DFT results

Compound & Case & Functional & Remark & Reaction energy ΔE [eV] \\
\hline
clean Si(001)-(2×1) surface, ε_xx = ε_yy = +1.5% & reaction Ge (second layer) + Si (top layer) → Ge (top layer) + Si (second layer) (direct exchange between the top two layers; the two bonded atoms swap places directly, with no adatom or vacancy to help), surface cell area 2.44 nm² & RPBE//r2SCAN+rVV10 & not checked against measurements; a bare dimer is flat rather than buckled in some state; on this stretched face a flat dimer may be lower & -0.37 \\